First-principles data

We ran r2SCAN on Zr3CN2 (space group Immm) (remark: doubtful: it includes the strain energy of another functional's geometry) and found that its energy of formation is -1.7 eV/atom.

We ran PBEsol on the (010) surface of Ni2GeSi (space group Pmn21) (5.2 Å film) and found that its surface energy is 1.9 J/m2.